PET-OMat-S (machine-learned potential) run on In3As2Sb (P31m) finished: lowest optical phonon frequency at Γ (imaginary shown as negative) = 35.02 cm⁻¹, average lattice thermal conductivity at 300 K = 8.345 W/(m K), in-plane (⊥ c) lattice thermal conductivity at 300 K = 8.237 W/(m K), lattice thermal conductivity parallel to c (300 K) = 8.560 W/(m K), κ_l,avg (300 K, no isotope scattering) = 8.359 W/(m K)
HSE06 run on BaSrZnTeO6 (F-43m) finished: V/N = 13.0 Å3/atom